Formula & Case & Method & Remark & Result \\
\hline
pristine TiN(100) & MoCl5 adsorbed on a full inhibitor layer of ethanethiol (bound by EtSH → C2H5S* + ½ H2; 5.0 per nm²), less one molecule per cell,, 1.78 nm² surface unit cell & rev-vdW-DF2//r2SCAN+rVV10 & not checked against measurements & molecular ΔE$_{ads}$ (negative for binding) -3.04 eV \\
pristine NiAl(110) & (cyclopentadienyl)tris(dimethylamido)hafnium adsorbed, 0.92 nm² surface unit cell & r2SCAN+rVV10 & not checked against measurements; crowded by its periodic images & molecular ΔE$_{ads}$ (negative for binding) -1.46 eV \\
bare platinum(111) & reaction [C4H9O3P]H* + MoO2Cl2 → [C4H9O3P]MoO2Cl* + HCl at a full inhibitor layer of butylphosphonic acid (bound by BuPO3H2 → PC4H10O3* + ½ H2; 4.8 per nm²), 1.67 nm² surface unit cell & r2SCAN+rVV10 & - & H–Cl distance between the reacting atoms in the transition state 1.31 angstrom; Mo–O distance between the reacting atoms in the transition state 1.92 angstrom; O–H distance between the reacting atoms in the transition state 2.00 angstrom; Mo–Cl distance between the reacting atoms in the transition state 2.95 angstrom \\
bare ruthenium(10$\bar{1}$0) & reaction HfCl4 → HfCl3* + Cl* at a full inhibitor layer of (dimethylamino)trimethylsilane (bound by SiMe3(NMe2) → SiC5H14N* + ½ H2; 2.2 per nm²), 0.92 nm² surface unit cell & rev-vdW-DF2//r2SCAN+rVV10 & not checked against measurements; its electronic state is in doubt; r2SCAN+rVV10's magnetism here may be an artefact; the top may be a constrained point on the way into the layer & saddle-point energy relative to the isolated reactants -0.27 eV; increase in TS energy caused by the inhibitor, relative to the uninhibited surface, each at its best site 3.43 eV \\
bare copper(111) & tricarbonyl(trimethylenemethane)ruthenium adsorbed on a full inhibitor layer of isopropanol (bound by iPrOH → C3H7O* + ½ H2; 3.4 per nm²), 1.48 nm² surface unit cell & rev-vdW-DF2//r2SCAN+rVV10 & not checked against measurements & molecular ΔE$_{ads}$ (negative for binding) -0.42 eV \\
bare TaN(100) (cubic, distorted) & reaction Ru(EtCp)(NC4H4) → Ru(NC4H4)* + EtCp* (Ru(EtCp)(NC4H4) = (ethylcyclopentadienyl)(pyrrolyl)ruthenium), 1.54 nm² surface unit cell & optB88-vdW//r2SCAN+rVV10 & not checked against measurements; a structure isn't fully relaxed; its electronic state is in doubt; the ideal slab's distortion is peculiar to this cell & ΔE, separated reactants → adsorbed products, annealed surface -2.64 eV \\
amorphous Si3N4 with 4.3 NH2 and 4.3 NH per nm², carrying the product of N-H* + WF6 → N-WF5* + HF & reaction WF5* + H2 → WHF4* + HF, 1.16 nm² cell, gas at 10 Pa & transition-state theory on r2SCAN+rVV10 & not checked against measurements; its edge-sharing tetrahedra may be unusually reactive; one patch of a glass that a learned potential made; the precursor's own reaction is doubtful; the slab has a lower form & activation energy for reaction out of the adsorbed state from the Arrhenius equation at 250 °C 1.30 eV; log10(ν / s⁻¹) of the reaction out of the adsorbed state at 250 °C 11.9; log10(k/s⁻¹) from the adsorbed state at 250 °C -0.6; lg(k$_{rev}$/s⁻¹), T = 250 °C 10.9; −k$_B$ d ln k$_{des}$/d(1/T) of the gaseous product at 250 °C 0.60 eV; log₁₀ of the Arrhenius prefactor for desorption of the gaseous reaction product, in s⁻¹, at 250 °C 15.0 \\
bare tungsten(110) & bis(tert-butylimido)bis(dimethylamido)molybdenum adsorbed on a full inhibitor layer of butanethiol (bound by BuSH → C4H9S* + ½ H2; 6.1 per nm²), less one molecule per cell,, 1.48 nm² surface unit cell & r2SCAN+rVV10 & not checked against measurements; the reference layer relaxed to a lower form & molecular ΔE$_{ads}$ (negative for binding) -0.76 eV \\
amorphous SiO$_2$ with 4.1×10¹⁴ OH/cm² & MoO2Cl2 adsorbed on a full inhibitor layer of phenol (bound by phenol + OH* → C6H5O* + H2O; 4.1 per nm²), less one molecule per cell,, 1.45 nm² supercell, gas pressure 10 Pa & transition-state theory on HSE06-D3(BJ)//r2SCAN+rVV10 & not checked against measurements; one patch of a glass that a learned potential made; the slab has a lower form; with estimated vibrations & common logarithm of the fraction of sites occupied by the intact molecule at equilibrium at 400 °C, disregarding reactions -8.4 \\
amorphous HfO$_2$ with 6.7×10¹⁴ OH/cm² & reaction [C7H17NO2Si]H* + Hf(NMe2)4 → [C7H17NO2Si]Hf(NMe2)3* + HNMe2 (Hf(NMe2)4 = tetrakis(dimethylamido)hafnium) at a full inhibitor layer of (3-aminopropyl)triethoxysilane (bound by APTES + H* → SiC7H18NO2* + C2H6O; 1.7 per nm²), 1.19 nm² supercell, gas pressure 10 Pa & transition-state theory on rev-vdW-DF2//r2SCAN+rVV10 & not checked against measurements; one patch of a glass that a learned potential made; with estimated vibrations & activation energy for reaction out of the adsorbed state from the Arrhenius equation at 250 °C 0.61 eV; log10(k/s⁻¹) from the adsorbed state at 250 °C 6.1; log10 of the reaction probability per surface collision at 250 °C -7.5 \\
Si(100)-(2×1), with one H on each dimer atom, carrying the product of MoOF4 → MoOF4* (with new covalent bonds, with further changes of bonds) & H2 adsorbed, 1.18 nm² cell & rev-vdW-DF2//r2SCAN+rVV10 & not checked against measurements; the precursor's own reaction is doubtful & molecular ΔE$_{ads}$ (negative for binding) -0.05 eV \\
bare TiSi$_2$(001) in the C54 phase & reaction Hf(MeCp)2Me(OMe) → Hf(MeCp)2(OMe)* + Me* (Hf(MeCp)2Me(OMe) = methoxo(methyl)bis(methylcyclopentadienyl)hafnium), 1.57 nm² surface unit cell & r2SCAN+rVV10 & this method missed its lab check on barriers; a lower, reacted state exists; the saddle may be that of another motion; the slab has a lower form & activation energy E$_a$ referenced to the adsorbed state 0.32 eV \\
hydroxylated wurtzite ZnO(0001) (5.6 bridging OH/nm²) & reaction [C4H9S]* + HfCl4 → Cl* + [C4H9S]HfCl3 at a full inhibitor layer of butanethiol (bound by BuSH + OH* → C4H9S* + H2O; 5.5 per nm²), less one molecule per cell,, 1.44 nm² surface unit cell & optB88-vdW//r2SCAN+rVV10 & not checked against measurements; other bonds change too; the polar slab has an unscreened field & ΔE, separated reactants → separated products 1.52 eV \\
Co(0001) surface with complete fcc-hollow H coverage against amorphous SiO$_2$ with an OH density of 4.1 nm⁻² & initial uptake of Mo(CO)6 with no inhibitor, p$_{precursor}$ = 10 Pa & transition-state theory on r2SCAN+rVV10 (no better than guessing on published processes) & this method missed its lab check on sticking probabilities; first steps on ideal surfaces, not a film's selectivity; one patch of a glass that a learned potential made; the limits are for a further step that takes 1 s or no time; the slab has a lower form; this approach missed its lab check on selectivity & lower limit of the decadic logarithm of the H-covered Co/SiO$_2$ uptake rate ratio at 150 °C -6.0; lower limit of the decadic logarithm of the H-covered Co/SiO$_2$ uptake rate ratio at 250 °C -7.4; lower limit of the decadic logarithm of the H-covered Co/SiO$_2$ uptake rate ratio at 350 °C -8.3; upper limit of log10 of the uptake rate on H-covered Co over that on SiO$_2$ at 150 °C -4.1; upper limit of log10 of the uptake rate on H-covered Co over that on SiO$_2$ at 250 °C -3.4; upper limit of log10 of the uptake rate on H-covered Co over that on SiO$_2$ at 350 °C -2.8 \\
amorphous WO3 with 4.1 OH per nm² (a model of tungsten's native oxide) & H2 adsorbed on a full inhibitor layer of 3-hexyne (bound by hexyne + H* → C6H11*; 2.7 per nm²), 1.46 nm² cell & optB88-vdW//r2SCAN+rVV10 & r2SCAN+rVV10 missed its lab check on layers' densities and losses; one patch of a glass that a learned potential made & molecular ΔE$_{ads}$ (negative for binding) -0.08 eV \\
bare β-Mo2N(001) versus amorphous SiO2 with 4.1 OH per nm² & initial uptake of HfCl4 with no inhibitor, p$_{precursor}$ = 10 Pa & transition-state theory on optB88-vdW//r2SCAN+rVV10 (no better than guessing on published processes) & r2SCAN+rVV10 missed its lab check on sticking probabilities; first steps on ideal surfaces, not a film's selectivity; one patch of a glass that a learned potential made; the slab has a lower form; this approach missed its lab check on selectivity; uptake on Mo2N(001) may be too high & orders of magnitude in uptake-rate ratio, Mo$_2$N(001) over SiO$_2$, at 150 °C 0.0; orders of magnitude in uptake-rate ratio, Mo$_2$N(001) over SiO$_2$, at 250 °C 0.0; orders of magnitude in uptake-rate ratio, Mo$_2$N(001) over SiO$_2$, at 350 °C 0.1 \\